{"compound": "second transition structure for HO2⁻ oxidation of the Si-Ge bond in water, SiF3-Ge(SiH3)3 cluster representing SiGe", "system": "3 further explicit waters, etchant at 1 mol/L, multistep oxidation; at this point: Ge-O forms, Si-Ge breaks, O-O breaks and H transfer", "method": "B3LYP-D4/C-PCM", "Si-Ge distance (bond to the leaving group) [Å]": 2.555, "magnitude of the imaginary frequency [cm-1]": 428}